Computed values

AlI<sub>3</sub>/Al<sub>3</sub>Ta(110) (Al termination, CH<sub>3</sub> precoverage 8.6 nm⁻²), supercell area of 1.4 nm²
functional: rev-vdW-DF2
remark: the layer has a lower arrangement that the search missed
maximum Al-I bond length within the adsorbate: 2.54 Å